| compound | case | theory | remark | E_mix (reference: HfS₃ and TiS₃ sheets of the same type) [meV per atom] |
|---|---|---|---|---|
| HfS₆Ti | nanosheet | HSE | doubtful: it includes the strain energy of another functional's geometry | 11.84 |